At the r2SCAN+rVV10 level, a cubic Sr3SnO (110)/cubic InAs (110) junction shows a minimum interfacial distance of 2.74 Å and an interface dipole potential step ΔV of -2.30 eV.
According to r2SCAN+rVV10 with HSE06 band edges, Bi2Te2S on SiH has a conduction band lineup (Bi2Te2S measured from SiH) of -2.26 eV.
According to r2SCAN+rVV10, PdSe2O5 (C2/c) has a net magnetic moment μ of 0.00 μB/atom.
According to r2SCAN+rVV10, R-3m MoB2(10-14) on Fm-3m Cu(111), fit 2 has a W_sep of 3.20 J/m2, a minimum interfacial distance of 2.05 Å and a junction contact potential of -0.0569 eV.
According to r2SCAN+rVV10, a trigonal Ge2Sb2Te5 (0001)/cubic GeTe (111) junction has a W_sep of 0.492 J/m2, a minimum interfacial distance of 3.13 Å and an interface dipole potential step ΔV of -0.231 eV.
At the r2SCAN+rVV10 level, a tetragonal FePt (101)/cubic YIr2 (111) junction shows a W_sep of 3.80 J/m2, a minimum interfacial distance of 2.54 Å and a junction contact potential of 1.40 eV.
According to r²SCAN, the (201) surface plane of tetragonal TiMo7 intermetallic (No. 123) has an E_surf of 3.21 J/m2.
According to r2SCAN+rVV10 with HSE06 band edges, the monoclinic Pb2O3 (10-1)/orthorhombic LaInO3 (100) heterojunction has a valence band lineup (Pb2O3 measured from LaInO3) of 0.478 eV and a conduction band lineup (Pb2O3 measured from LaInO3) of -1.88 eV.
According to r2SCAN+rVV10, an orthorhombic OsAs2 (101)/cubic InAs (100) junction has a minimum interfacial distance of 2.35 Å and an interface dipole potential step ΔV of -0.420 eV.
According to r2SCAN+rVV10, a trigonal Te (10-10)/orthorhombic PbCl2 (101) junction has a W_sep of 0.359 J/m2, a minimum interfacial distance of 3.43 Å and an interface dipole potential step ΔV of -0.306 eV.
According to r2SCAN+rVV10, Re(0001) on MgF2(100) (rutile structure) has an interlayer distance at the interface of 2.29 Å.
According to r2SCAN+rVV10, P63/mmc Na3As(0001) on P63/mmc WSe2(0001) has a W_sep of 0.355 J/m2, a minimum interfacial distance of 3.03 Å and an interface dipole potential step ΔV of -1.29 eV.
According to r2SCAN+rVV10 with HSE06 band edges, the 2D heterostructure ZrSe2/HfNBr (remark: this method failed a lab check: barrier for holes) has a valence band lineup (HfNBr measured from ZrSe2) of -0.999 eV.
Measurements on Zr2Si (I4/mcm) find a formation enthalpy of -0.724 eV/atom (298 K). According to r²SCAN, tetragonal dizirconium silicide (No. 140) has a formation energy of -0.83 eV/atom.
According to r2SCAN+rVV10 with HSE06 band edges, R-3c CaCO3(10-14) on P21 AsS2(100) has a valence band lineup (CaCO3 measured from AsS2) of -1.49 eV and a conduction band lineup (CaCO3 measured from AsS2) of 3.60 eV.
At the r2SCAN+rVV10 with HSE06 band edges level, the cubic K (110)/hexagonal MgMoN2 (10-12) interface (remark: this method failed a lab check: a barrier's change between two metals on one substrate) shows an n-type SBH of 1.17 eV and a p-type SBH of 0.114 eV.
According to r2SCAN+rVV10, a tetragonal MoSi2 (001)/hexagonal Ti3Se4 (11-20) junction has a W_sep of 1.11 J/m2, a minimum interfacial distance of 2.27 Å and a junction contact potential of 0.143 eV.
At the r2SCAN+rVV10 level, a hexagonal Re (10-10)/rhombohedral Sr2NBr (10-14) junction (remark: this method failed a lab check: work of separation) shows a W_sep of 2.18 J/m2.
At the r2SCAN+rVV10 with HSE06 band edges level, the tetragonal AgAlS2 (110)/cubic Si (110) heterojunction, coincidence cell 2 shows a valence band lineup (AgAlS2 measured from Si) of -1.63 eV and a conduction band lineup (AgAlS2 measured from Si) of 0.445 eV.
According to r2SCAN+rVV10, a monoclinic TaSb2 (20-1)/orthorhombic Sr3P4 (010) junction has a minimum interfacial distance of 2.64 Å and an interface dipole potential step ΔV of 1.73 eV.
At the r²SCAN level, the (201) surface plane of FeSi-type ruthenium monosilicide (No. 198) shows an E_surf of 2.33 J/m2.
At the r2SCAN+rVV10 level, a TaN (10-11) [P-6m2]/tetragonal ZnSiAs2 (110) junction, coincidence cell 2 shows a minimum interfacial distance of 2.63 Å and an interface dipole potential step ΔV of -0.235 eV.
At the r2SCAN+rVV10 level, a tetragonal AgInSe2 (101)/cubic Si (110) junction shows a W_sep of 1.69 J/m2, a minimum interfacial distance of 2.29 Å and an interface dipole potential step ΔV of 0.150 eV.
According to r2SCAN+rVV10 with HSE06 band edges, the TaN (10-10) [P-6m2]/cubic AlP (110) interface (remark: this method failed a lab check: a barrier's change between two metals on one substrate) has an n-type SBH of 0.528 eV and a p-type SBH of 1.74 eV.